Within DFT (r2SCAN), Ca1 O6 Sr1 Ti2 [#123] (at 6 GPa) is found to have a volume of 11 Å³/atom.
As2 Pb1 Si1 [#160] (ε_biax = -1.5% in the (0001) plane) was studied in MACE-MPA-0+D3(BJ) (machine-learned potential), where its volume equals 27 Å³/atom.